Calculations on Cd3MgSe2Te2 [Amm2, no. 38] with DFT-LDA yield a formation energy of -0.58 eV per atom. With HSE, we obtain for TaMg2O3 [C2/m, no. 12] a formation energy of -2.00 eV per atom. With WC, we obtain for Cu2AuIn2 [P3m1] a formation energy of -0.09 eV per atom. Calculations on Sc2GeSb2Te7 [P-3m1, no. 164] with r2SCAN+rVV10 yield a formation energy of -0.62 eV per atom. Calculations on AlSc2N [P6_3/mmc, no. 194] with DFT-LDA yield a formation energy of -1.40 eV per atom. Calculations on Bi2Sc4AsTe [Cmmm, no. 65] with DFT-LDA (remark: doubtful: it includes the strain energy of another functional's geometry) yield a formation energy of -1.06 eV per atom. With GGA-PBEsol, we obtain for AgFr4Br3 [Cmmm, no. 65] a formation energy of -1.27 eV per atom. Calculations on IrPbKH6 [P3m1, no. 156] with DFT-LDA (remark: doubtful: it includes the strain energy of another functional's geometry) yield a formation energy of -0.26 eV per atom. Calculations on BiAuOSe [P4/nmm, no. 129] with DFT-LDA yield a formation energy of -0.69 eV per atom. With SevenNet-0 (machine-learned potential), we obtain for TiZrHfO6 [P3m1, no. 156] (remark: doubtful: it includes the strain energy of another functional's geometry) a formation energy of -3.07 eV per atom. Calculations on InAg6Sb [P-6m2, no. 187] with OFR2 (remark: doubtful: it includes the strain energy of another functional's geometry) yield a formation energy of 0.00 eV per atom. Calculations on Sn4CGe3 [Amm2] with r²SCAN yield a formation energy of 0.53 eV per atom. With PET-OMAD-S (machine-learned potential), we obtain for Ti3NbGe2 [I4mm, no. 107] a formation energy of -0.63 eV per atom. With MACE-MPA-0 (machine-learned potential), we obtain for SnIn5 [C2, no. 5] a formation energy of 0.01 eV per atom. With PET-OMAD-S+D3(BJ) (machine-learned potential), we obtain for Y3LaSe8 [Cm, no. 8] a formation energy of -1.56 eV per atom. With GGA-PBEsol, we obtain for ZnPd2Ti [I4/mmm, no. 139] a formation energy of -0.64 eV per atom. With rVV10, we obtain for SnVHfS6 [R3, no. 146] a formation energy of -0.98 eV per atom. With DFT-LDA, we obtain for InHfTe2 [R-3m, no. 166] (remark: doubtful: it includes the strain energy of another functional's geometry) a formation energy of -0.44 eV per atom. With MS-B86bl, we obtain for Zn3SeTe2 [Imm2, no. 44] a formation energy of -0.49 eV per atom. Calculations on AuRhSc2 [P4/mmm, no. 123] with r2SCAN+rVV10 yield a formation energy of -0.95 eV per atom. Calculations on TiZr2C3 [Immm, no. 71] with GGA-PBEsol yield a formation energy of -0.87 eV per atom. Calculations on Pb4AsI5 [C2/m, no. 12] with rev-vdW-DF2 yield a formation energy of -0.78 eV per atom. Calculations on TiPtAu [P4/nmm] with vdW-DF2 yield a formation energy of -0.68 eV per atom. Calculations on LaAg2Sn2 [I4/mmm] with SOGGA11 yield a formation energy of -0.57 eV per atom. Calculations on LiSbSe2 [R-3m, no. 166] with PET-OMat-S+D3(BJ) (machine-learned potential) yield a formation energy of -0.67 eV per atom. With HSE, we obtain for V2Hf2C3N [Pmmm, no. 47] a formation energy of -0.78 eV per atom. With r²SCAN, we obtain for C3Ge2Si [P3m1] a formation energy of 0.10 eV per atom. With DFT-LDA, we obtain for InAuSb2 [Pmm2, no. 25] a formation energy of 0.08 eV per atom. With PET-OMat-S (machine-learned potential), we obtain for MgY4Se7 [Cm] a formation energy of -1.77 eV per atom. With r2SCAN-L, we obtain for AlAuTa [I4mm, no. 107] a formation energy of -0.19 eV per atom. Calculations on Ta3RuVN5 [P3m1] with r2SCAN+SOC yield a formation energy of -0.82 eV per atom. With HSE, we obtain for barium stannate (BaSnO3) [Pnma, no. 62] (remark: doubtful: it relaxed to a cell whose proportions differ from the given one's by over 8%) a formation energy of -2.13 eV per atom.